Compound	Symmetry	Case	Method	Result
magnesium scandium selenide (MgSc$_{2}$Se$_{4}$)	P2$_{1}$/c, no. 14	-	r2SCAN	density 4.39 g/cm³; energy above competing phases 70 meV/atom; cohesive energy 4.60 eV/atom
Ni$_{3}$Cu$_{2}$Al$_{4}$Ge$_{2}$	P$\bar{3}$m1, no. 164	(0001) slab, slab: large	r2SCAN	adsorption energy of Cl by r2SCAN 0.02 eV
NiHf$_{15}$O$_{32}$	P1, no. 1	-	HSE06	calculated band gap with spin-orbit coupling 2.39 eV
RbSc$_{3}$Zr$_{2}$N$_{6}$	P$\bar{3}$m1, no. 164	-	r2SCAN	bulk modulus 165 GPa